Computed values

formula	symmetry	case	method	result
RuTi	Pm-3m	on the lattice of VRu	DFT (PBEsol)	electron-phonon mass enhancement parameter λ 0.140; electron mean free path λ (300 K) 37.35 nm
antiperovskite OPbSr3	Pm-3m	-	PET-OMAD-S (machine-learned potential)	bulk modulus B_0 44 GPa